Calculated properties

1. reaction of RuF5 with N2H4 to form Ru(NH2NH)F4 and HF in the gas phase: PBE0-D3(BJ)//ωB97X-D3(BJ) (remark: the same calculation in ωB97M-V missed its lab check on transition metals' reaction enthalpies; spin-contaminated) molar reaction enthalpy Δ_rH at T = 298 K -185.1 kJ/mol
2. gaseous PtBr(CO)2⁺, singlet, cation of: bromodicarbonylplatinum: ωB97X-D3(BJ) zero-point vibrational energy 0.484 eV, lowest harmonic wavenumber ν̃_min 51 1/cm, maximum harmonic wavenumber ν̃_max 2332 1/cm
3. α-Al2O3 in R-3c, C on O's site, in its lowest form at each charge: HSE06 hybrid DFT (remark: not checked against measurements) shift of the defect formation energy on -1.5% hydrostatic volume change, q = -2, Fermi level pinned at the valence band maximum 293 meV, shift of the defect formation energy on +1.5% hydrostatic volume change, q = -2, Fermi level pinned at the valence band maximum -295 meV, strain-induced shift in formation energy under -2% in-plane biaxial strain on (001), q = -2, E_F = E_VBM 450 meV, strain-induced shift in formation energy under +2% in-plane biaxial strain on (001), q = -2, E_F = E_VBM -898 meV, change in defect formation energy at -1% strain under uniaxial stress along [100] for charge state -2, most favorable orientation, Fermi level at the VBM 45 meV, change in defect formation energy at +1% strain under uniaxial stress along [100] for charge state -2, most favorable orientation, Fermi level at the VBM -194 meV
4. IrF adsorbed on Ir(211): optB88-vdW//rev-vdW-DF2 (remark: the same calculation in rev-vdW-DF2 missed its lab check) formation energy referenced to solid Ir and gas-phase HF and H2 -0.31 eV
5. CHClCH + H⁺ + 2e⁻ channel in the electron ionization of gas-phase C2H3Cl, parent molecule: chloroethylene: r2SCAN-D4//ωB97X-D3(BJ) reaction threshold energy from thermochemistry at 0 K 18.15 eV
6. neutral Kr atom interacting with a neutral Cs atom in vacuum, lowest electronic state found, spin-unrestricted: scalar-relativistic r2SCAN excess of α over β electrons at an interatomic distance of 2.4 Å 1, excess of α over β electrons at an interatomic distance of 2.6 Å 1, excess of α over β electrons at an interatomic distance of 2.8 Å 1, excess of α over β electrons at an interatomic distance of 3 Å 1, excess of α over β electrons at an interatomic distance of 3.25 Å 1, excess of α over β electrons at an interatomic distance of 3.5 Å 1
7. reaction Ru(dmbd)* + O* → Ru(CH3C(CH)C(CH2)CH3)* + OH* on Ru(10-15), dmbd: 2,3-dimethylbutadiene: r2SCAN+rVV10//rev-vdW-DF2 (remark: the same calculation in rev-vdW-DF2 missed its lab check) activation barrier with respect to the separately adsorbed reactants 1.63 eV
8. aqueous reaction H7FO12Si8 (SMILES F[Si]12O[SiH]3O[SiH]4O[SiH]5O[SiH](O3)O[SiH](O[SiH](O5)O[SiH](O4)O1)O2) + H3PO4 → H10FO16PSi8 (SMILES O=P(O)(O)O[Si]1(F)O[SiH]2O[SiH]3O[SiH](O)O[SiH]4O[SiH](O3)O[SiH](O2)O[SiH](O4)O1), undissociated molecules at 1 mol/L in pure water, no explicit solvent: ωB97M-V/C-PCM//B3LYP-D4 (remark: checked against only a few measurements) ΔG at 25 °C 32.0 kJ/mol
9. H-decorated O vacancy near the interface of amorphous HfO2 on amorphous InGaZn4O7, 6.7 Å into the amorphous InGaZn4O7 from interface 1: HSE06 hybrid DFT (remark: one site in one model; a lower structure may be missing; the passivant doesn't stay bonded at the defect; includes a wider rearrangement of the stack; its depth differs with its charge; not checked against measurements) binding energy relative to interstitial H 5.8 Å into amorphous InGaZn4O7, bound positive, Fermi level at the amorphous InGaZn4O7 valence band edge 0.20 eV, H binding energy relative to interstitial H 5.8 Å into a-InGaZn4O7, positive if bound, E_F at midgap of a-InGaZn4O7 0.20 eV, E_b(H) referenced to H interstitial 5.8 Å inside a-InGaZn4O7, bound > 0, E_F = E_C of a-InGaZn4O7 0.20 eV
10. annealed fcc Cu(110) surface with 8.3 randomly deposited H atoms per nm², mean of 2 samples, 108 Å² surface cell: PBEsol + Boltzmann transport (remark: the same calculation in r2SCAN missed its lab check; the samples are probably one ordered structure) diffusivity of surface scattering, 1 - p (0 if perfectly specular) 0.983, surface-scattering contribution to the resistivity–thickness product per surface, thick-film limit, averaged over current directions 12.89 μΩ cm nm, (ρ − ρ_bulk)·d per surface of a thick film, current parallel to [1-10] 12.20 μΩ cm nm, (ρ − ρ_bulk)·d per surface of a thick film, current parallel to [001] 13.57 μΩ cm nm
11. [MoO2(C3H5O3)(OH)(H2O)] dissolved in water, distorted octahedral, singlet, ligand bound by 1 alcohol O and 1 carboxyl O, protonated at carboxyl O; ligand, in any protonation state: L-lactate: B3LYP-D4/C-PCM with no outer waters O–H bond length for the most positively charged H 0.978 Å, zero point energy E_ZP 337.7 kJ/mol, number of atoms directly bonded to the molybdenum atom 6
12. T-phase (P42/nmc) ZrO2 (101) film with 6 layers of metal ions and vacuum on both sides, indexed on a 3.6 × 3.6 × 5.2 Å cell, bare, doped with 1 Al for Zr and 1 interstitial H per 45 Å² cell, dopants in the outermost cation layer: PBEsol on r2SCAN+rVV10 geometries (remark: the same calculation in r2SCAN+rVV10 missed its lab check; the doped film is only metastable with the dopants in the middle) solute segregation energy E_segr from the film's mid-thickness (negative for favourable segregation) -1.466 eV per Al
13. the product complex of the gas-phase ligand exchange TiBr4 + Al(N(CH3)2)3 → Ti(N(CH3)2)Br3 + Al(N(CH3)2)2Br, singlet: ωB97M-V//ωB97X-D3(BJ) (remark: not checked against measurements) enthalpy change from the free reactants at 298 K -182.7 kJ/mol
14. an isolated pair of neutral F and Os atoms, lowest electronic state found, spin-unrestricted: scalar-relativistic r2SCAN expectation value of S² at a separation of 1.1 Å 0.76, expectation value of S² at a separation of 1.2 Å 0.77, expectation value of S² at a separation of 1.3 Å 0.77, expectation value of S² at a separation of 1.4 Å 3.77, expectation value of S² at a separation of 1.5 Å 3.77, expectation value of S² at a separation of 1.6 Å 3.77
15. the gas-phase dissociative ionization e⁻ + SOI2 → SI2 + O⁺ + 2 e⁻: r2SCAN-D4//ωB97X-D3(BJ) (remark: not checked against measurements) reaction threshold energy from thermochemistry at 0 K 17.92 eV
16. gaseous NiH(dmap), name: (1-dimethylamino-2-propoxo)hydridonickel: B2GP-PLYP-D3(BJ)//ωB97X-D3(BJ) (remark: not checked against measurements; an electronic state is unsure) vertical detachment energy (VDE) of the anion 1.54 eV